| crystal | space group | system | functional | remark | result |
|---|---|---|---|---|---|
| ordered Ba0.5Sr0.5O | #123 | - | rigid-ion Morse (force field) | - | ω_max(Γ) of the simulation cell 422.7 cm⁻¹ |
| ordered Cd0.8Zn0.2Te | #160 | - | bond-order (force field) | - | atomic volume 32.7 A^3/atom |
| TaNb2Cr3N6 | #157 | - | PET-OMat-S (machine-learned potential) | - | bulk modulus B 196 GPa |
| gamma-GaSe | R3m | As substituting for Se (site 2 of 2), 1 in 14 | PBE+D3(BJ) | - | substitutional energy 1.41 eV |
| tungsten disulfide | - | two-dimensional (2D) nanosheet | DFT-PBE | - | EA 3.73 eV |
| FeCo2O4 spinel | - | - | RPBE | - | electronic DOS in a window of about ±0.4 eV centered on the Fermi energy 0.472 states/eV per atom; spin polarization near EF -85.34 %; largest local spin magnetic moment μ_spin 3.417 μ_B |
| cesium peroxide(0 1 0) surface | #71 | 6.4 Å slab | CHGNet 0.3.0 (machine-learned potential) | - | specific surface energy 0.02 J/m^2 |
| BaSn5(11-20) surface | #191 | 5.3 Å slab | DFT-PBEsol | doubtful | electronic DOS in a window of about ±0.2 eV centered on the Fermi energy 0.420 states/eV per atom |